ωB97X-D3(BJ) gives the vapor-phase ligand metathesis of GaH(CH3)2 with BH3 giving GaH2(CH3) and BH2CH3 a new Ga–H bond length in the first product of 1.57 Å, a Ga-H Mayer BO (bond formed, product 1) of 0.95, a Ga Hirshfeld charge (first product) of 0.43 e, a distance between the newly bonded B and C atoms in the second product of 1.56 Å, a Mayer's bond order for the new boron-carbon bond in the second-listed product of 1.16 and a charge on the boron centre in the second product by Hirshfeld partitioning of 0.18 e.